DFT results

HISS gives ScKFr2I6 (Fm-3m, cubic) a calculated electronic band gap of 4.02 eV. Measurements on unstrained CdTe (zinc blende, F-43m) find a band gap of 1.5 eV. HSE06 gives sphalerite-type CdTe (+1% [111] uniaxial strain, lateral dimensions fixed) a calculated electronic band gap of 1.48 eV. AM05 predicts that TiPtAuLi (I-4m2) (on the lattice of TiPtAuCu) has a calculated electronic band gap of 0.00 eV. Experiment gives unstrained In2O3 (cubic bixbyite, Ia-3) a band gap of 2.9 eV (indirect). GW (G₀W₀@HSE06) predicts that In2O3 (R-3, rhombohedral) (shear strain of +2.25% between the [11-20] and [1-100] directions) has a calculated electronic band gap of 3.01 eV. LDA predicts that Ta4SbC2As (P-6m2) has a calculated electronic band gap of 0.00 eV. HSE06 gives rhombohedral alite (Ca3SiO5) ((10-10)-plane biaxial strain: -3.6%) a calculated electronic band gap of 4.74 eV. DD-RSH-CAM predicts that Sb4Se3 (Pnma, orthorhombic) has a calculated electronic band gap of 1.81 eV. HSE06 predicts that RhRbF6 (R-3m, rhombohedral) has a calculated electronic band gap of 1.97 eV. r2SCANh predicts that Mg2Hg2Se3Te (P-4m2, tetragonal) ((100)-plane biaxial strain: +0.8%) has a calculated electronic band gap of 1.01 eV. DD-r2SCANH+SOC predicts that AsF4 (P1, triclinic) (under 6 GPa) has a calculated electronic band gap of 8.30 eV. optB88-vdW gives GaCd2AuTe4 (I-42m, tetragonal) a calculated electronic band gap of 0.00 eV. HSE06+D3 gives In2TeS4 (C2/m, monoclinic) ((001)-plane biaxial strain: -1.5%) a calculated electronic band gap of 1.83 eV. PBEsol predicts that InCuNi2 (Fm-3m, cubic) has a calculated electronic band gap of 0.00 eV. HSE06 predicts that InFrTe2 (P6_3/mmc, hexagonal) has a calculated electronic band gap of 1.09 eV. LDA predicts that TiHfSe2Te2 (P-3m1, trigonal) has a calculated electronic band gap of 0.00 eV. DD-r2SCANH predicts that PN2F5 (P1, triclinic) has a calculated electronic band gap of 15.04 eV.